{"compound": "rhodium niobium oxide (RhNbO4)", "space_group": "P2/c", "system": "(010) slab, 5.7 Å film", "method": "HSE06", "mean nearest-neighbour (NN) spacing [Å]": 1.872, "height difference between the highest and lowest nuclei in the film [Å]": 4.564, "smallest interatomic separation [Å]": 1.831}
{"compound": "ordered Mg0.25Cd0.75S0.25Te0.75 (11-20) surface", "space_group": "R3m", "system": "4.5 Å film", "method": "HSE06", "mean nearest-neighbour (NN) spacing [Å]": 2.639, "height difference between the highest and lowest nuclei in the film [Å]": 2.940, "smallest interatomic separation [Å]": 2.463}
{"compound": "Rb2CdF2Cl2 (100) surface", "space_group": "I4/mmm", "system": "6.9 Å film", "method": "HSE06", "mean nearest-neighbour (NN) spacing [Å]": 2.552, "height difference between the highest and lowest nuclei in the film [Å]": 5.071, "smallest interatomic separation [Å]": 2.211}
{"compound": "CrAg8 intermetallic", "space_group": "I4/mmm", "system": "(001) slab, 4.1 Å film", "method": "r²SCAN", "mean nearest-neighbour (NN) spacing [Å]": 2.852, "height difference between the highest and lowest nuclei in the film [Å]": 1.998, "smallest interatomic separation [Å]": 2.850}